Task: estimate the PBE+D3(BJ) result for ordered NbS$_{0.5}$Se$_{1.5}$ [P3m1, trigonal].
Answer: enthalpy of formation -0.95 eV per atom

Q: What does PBE give for ordered Ge$_{0.5}$Si$_{0.5}$O$_2$ [C2/c, monoclinic] (remark: doubtful: it includes the strain energy of another functional's geometry)?
A: The enthalpy of formation is -2.11 eV per atom.